Computed values

crystal & case & method & remark & result \\
\hline
bare Cu(100) & MoCl5 adsorbed, 1.01 nm² cell & transition-state theory on optB88-vdW//r2SCAN+rVV10 & not checked against measurements & Ea(molecular desorption, 250 °C) in the Arrhenius rate law 3.14 eV; 150 °C rate constant for desorption as the intact molecule, as log10(k/s⁻¹) -19.9; 250 °C rate constant for desorption as the intact molecule, as log10(k/s⁻¹) -12.7; 350 °C rate constant for desorption as the intact molecule, as log10(k/s⁻¹) -7.9; 450 °C rate constant for desorption as the intact molecule, as log10(k/s⁻¹) -4.4 \\
a-HfO2 with an OH site density of 6.7 sites/nm² & reaction [C8H17S]* + Hf(NMe2)4 → NMe2* + [C8H17S]Hf(NMe2)3 (Hf(NMe2)4 = tetrakis(dimethylamido)hafnium) at a full inhibitor layer of 1-octanethiol (bound by OctSH + OH* → C8H17S* + H2O; 4.2 per nm²), less one molecule per cell,, supercell area 1.19 nm², p_gas = 10 Pa & transition-state theory on optB88-vdW//r2SCAN+rVV10 & not checked against measurements; from a constrained structure, not a true saddle; one patch of a glass that a learned potential made; the products lie above the transition state; with estimated vibrations & kB T² d ln k/dT for the reaction from the adsorbed state at 250 °C 0.80 eV; log10 of the rate constant from the adsorbed state in s⁻¹ at 250 °C -0.2; log10 kr (reverse reaction, kr in s⁻¹) at 250 °C 13.0; lg of the reactive collision probability at the surface at 250 °C -10.1 \\
clean W(110) & reaction C4H4N* + H2 → pyrrole + H* at a full inhibitor layer of pyrrole (bound by pyrrole → C4H4N* + ½ H2; 4.7 per nm²), supercell area 1.48 nm², p_gas = 10 Pa & transition-state theory on rev-vdW-DF2//r2SCAN+rVV10 & r2SCAN+rVV10 missed its lab check on layers' densities and losses; a barrierless path may exist; a lower path may exist; the saddle may be that of another motion & kB T² d ln k/dT for the reaction from the adsorbed state at 250 °C 1.03 eV; log10 of the rate constant from the adsorbed state in s⁻¹ at 250 °C 3.9; log10 kr (reverse reaction, kr in s⁻¹) at 250 °C -4.3; lg of the reactive collision probability at the surface at 250 °C -10.9 \\
a-SiO2 with an OH site density of 4.1 sites/nm² & reaction O-H* + Co(iPr-amd)2 → O-Co(iPr-amd)* + HiPr-amd (Co(iPr-amd)2 = bis(N,N'-diisopropylacetamidinato)cobalt) at a full inhibitor layer of (dimethylamino)trimethylsilane (bound by SiMe3(NMe2) + H* → SiC3H9* + C2H7N; 2.8 per nm²), less one molecule per cell,, 1.45 nm² of surface per supercell & rev-vdW-DF2//r2SCAN+rVV10 & not checked against measurements; one patch of a glass that a learned potential made; the slab has a lower form & ΔE‡ relative to the separated reactants -0.16 eV; transition-state energy relative to the adsorbed state 0.60 eV; increase in TS energy caused by the inhibitor, relative to the uninhibited surface, each at its best site 0.59 eV; E(adsorbed products) − E(separated reactants) -0.78 eV; reaction energy including product desorption, relative to the separated reactants 0.10 eV \\
clean Ru(0001) & reaction CoCp2 → Co(C5H5)* + C5H5* (CoCp2 = bis(cyclopentadienyl)cobalt) at a full inhibitor layer of bis(dimethylamino)dimethylsilane (bound by SiMe2(NMe2)2 → SiC6H17N2* + ½ H2; 1.9 per nm²), 1.57 nm² of surface per supercell & r2SCAN+rVV10 & not checked against measurements; the inhibitors move aside, over an unknown barrier & E(adsorbed products) − E(separated reactants) -0.20 eV \\
a-Si3N4 slab terminated by NH2 (4.3 nm⁻²) and NH (4.3 nm⁻²) & reaction N-H* + Al(iBu)3 → N-Al(iBu)2* + isobutane (Al(iBu)3 = triisobutylaluminium), 2.33 nm² of surface per supercell & r2SCAN+rVV10 & one patch of a glass that a learned potential made; the slab has a lower form & lower bound on the imaginary frequency of the transition state 932 cm^-1; ZPE correction to the transition-state energy, relative to the separated reactants 0.02 eV \\
bare TiN(100) & bis(ethylcyclopentadienyl)ruthenium adsorbed on a full inhibitor layer of CF3C2H4SH (bound by CF3C2H4SH → C3H4SF3* + ½ H2; 5.6 per nm²), less one molecule per cell,, 1.78 nm² cell & transition-state theory on optB88-vdW//r2SCAN+rVV10 & not checked against measurements; with estimated vibrations & Ea(molecular desorption, 250 °C) in the Arrhenius rate law 0.84 eV; 150 °C rate constant for desorption as the intact molecule, as log10(k/s⁻¹) 8.3; 250 °C rate constant for desorption as the intact molecule, as log10(k/s⁻¹) 10.2; 350 °C rate constant for desorption as the intact molecule, as log10(k/s⁻¹) 11.5 \\
clean Ir(111) & reaction SiC5H14N* → SiC4H12N* + CH* + H* at a full inhibitor layer of (dimethylamino)trimethylsilane (bound by SiMe3(NMe2) → SiC5H14N* + ½ H2; 1.9 per nm²), 1.59 nm² of surface per supercell & rev-vdW-DF2//r2SCAN+rVV10 & r2SCAN+rVV10 missed its lab check on layers' densities and losses; other bonds change too; the products may lie far above their lowest places & reaction energy with products adsorbed -0.91 eV \\
clean Mo(110) & reaction MoF6 → MoF6* (between the inhibitors) at a full inhibitor layer of 3-hexyne (bound by hexyne → C6H9* + ½ H2; 3.3 per nm²), 1.54 nm² of surface per supercell & r2SCAN+rVV10 & not checked against measurements & E(adsorbed products) − E(separated reactants) -1.89 eV \\